DFT results

| Crystal | Space group | Case | Theory | Theoretical band gap [eV] |
|---|---|---|---|---|
| tetragonal Ni3Ga2Al | P4/mmm, #123 | (110) surface plane, d_slab = 6.1 Å | HSE12 | 0.00 |
| tetragonal NbRh4Al5 | P4/mmm, #123 | (110) surface plane, d_slab = 4.2 Å | hybrid DFT (HSE06) | 0.00 |
| tetragonal CuAsO4 | I4_1md, #109 | (110) surface plane, d_slab = 4.5 Å | optB88-vdW | 0.60 |
| hexagonal Hf2PdP2 | P6_3/mmc, #194 | (11-20) surface plane, d_slab = 7.8 Å | DFT (PBEsol) | 0.00 |